Simulation summary

Ta5W3 [Im-3m] was studied in AM05, where its density of states within about 0.2 eV of the Fermi level equals 0.935 states/eV per atom.